DFT results

* H_i defect in amorphous In-Zn oxide, cation ratio In:Zn = 1:2, model 7 (156 atoms/cell): HSE06 hybrid DFT (remark: a learned potential made the glass; not checked against measurements; the RPA puts such levels lower in energy; corrected for the glass's own relaxation) transition level below conduction band (+1/-1, between each charge's most stable site, counting only the hydride at -1) -1.03 eV, transition level below conduction band (+1/-1, between each charge's most stable site) -0.66 eV